RPBE//rev-vdW-DF2 predicts that the reaction Ru(EtCp)* + O* → Ru* + cyclo[C(CH2CH3)(O)CHCHCHCH]* on Ru(10-15) (remark: this method puts whole depositions too far uphill) has a reaction energy with each species adsorbed separately of 1.96 eV.
RPBE//rev-vdW-DF2 gives the reaction MoCl4* + AlH3* → AlH3Cl* + MoCl3* on Mo(110) (remark: this method puts whole depositions too far uphill; a bond is so stretched that an adsorbate may be little more than its pieces) a reaction energy with each species adsorbed separately of 0.26 eV.